First-principles data

Compound & Case & Method & Remark & Result \\
\hline
bare Cu$_{2}$O(111) surface & ordered monolayer of the alcohol C4H10O (R-OH → RO* + H*, R = butyl, H* on a surface anion) & optB88-vdW on rev-vdW-DF2 geometries & this kind of calculation missed its lab check; a non-stoichiometric surface may be more stable; at one density or more, not every molecule is bonded to the surface; at one density or more, protons moved, so the layer isn't quite the equation's product; at one density or more, includes a rearrangement of the surface & optimal packing density in terms of energy per molecule, comparing 3.23 and 4.84 3.23 molecules/nm² \\
(111)-oriented bixbyite In$_{2}$O$_{3}$ with 6.8 oxygen atoms per nm² of its clean surface exchanged for fluorine at 2 F per O & removal of one surface atom as InF3(g), 1.78 nm^2 surface supercell & RPBE//r2SCAN+rVV10 & not checked against measurements; a rebuilt layer, which a real surface needn't reach; an upper bound & lowest removal energy found among the sites, with any ligands supplied by the surface 3.05 eV \\
F⁻ production by DEA to gas-phase CoOF$_{2}$ with CoOF as the neutral fragment & - & B2GP-PLYP-D3(BJ)//ωB97X-D3(BJ) & not checked against measurements & thermochemical reaction threshold ΔE(0 K) -0.20 eV \\
gas-phase reaction CuCl + CH$_{3}$OH → Cu(CH$_{3}$O) + HCl & - & ωB97X-D3(BJ) & - & newly formed Cu–O bond distance in product 1 1.79 Å; Mayer bond order of the new Cu-O bond in the first product 0.86; Cu Hirshfeld charge (first product) 0.42 e; H–Cl internuclear separation for the new bond in the second-listed product 1.28 Å; MBO(H–Cl) for the new bond in the second product 0.99 \\
Li adatom on a free-standing 1T-HfS$_{2}$ monolayer containing a single top-layer S vacancy & - & RPBE on r2SCAN+rVV10 geometries & not checked against measurements; a trap on the path costs more to leave & E$_{b}$(top→bottom) through the sheet, referenced to the landing site 1.99 eV; bottom-to-top penetration barrier (E$_{b}$) from the as-landed adsorbed state 2.19 eV \\
m-ZrO$_{2}$ & v$_\text{O}$ center, at the O site with 4 Zr neighbors (average distance 2.21 Å), spin moment 0 μB in the 0 charge state and 1 μB in the -1 charge state & HISS & such values missed their lab check & vertical photoionization energy for electron emission from charge state -1 1.18 eV \\
SiF$_{3}$(SiH$_{3}$) + H$_{2}$O reaction yielding SiF$_{3}$(OH) + SiH$_{4}$ in water & non-ionized species at 1 mol·L⁻¹ in pure water, solvent not modeled explicitly & ωB97M-V/SMD//B3LYP-D4 & checked against only a few measurements & ΔG of reaction (25 °C) -119.7 kJ mol⁻¹; change in electronic energy on reaction -105.2 kJ mol⁻¹ \\
amorphous SiO$_{2}$ with a methylated surface, used as a model of SiOCH, having 2.8 Si-CH$_{3}$ and 1.4 OH per square nanometer & reaction O-H* + Ru(cymene)(chd) → O-Ru(chd)(cymene·H)* (Ru(cymene)(chd) = (1,3-cyclohexadiene)(p-cymene)ruthenium) at a full inhibitor layer of (dimethylamino)trimethylsilane (bound by SiMe3(NMe2) + H* → SiC3H9* + C2H7N; 0.7 per nm²), 1.45 nm² periodic slab, gas held at 10 Pa & transition-state theory on optB88-vdW//r2SCAN+rVV10 & not checked against measurements; an unconfirmed saddle; one patch of a glass that a learned potential made; the product can fall back, so it assumes a further step that takes 1 s; the slab may have a lower form; with estimated vibrations & base-10 logarithm of the per-site net rate in s⁻¹ at 150 °C, assuming no competing reactions -19.3; base-10 logarithm of the per-site net rate in s⁻¹ at 250 °C, assuming no competing reactions -18.7; base-10 logarithm of the per-site net rate in s⁻¹ at 350 °C, assuming no competing reactions -18.3 \\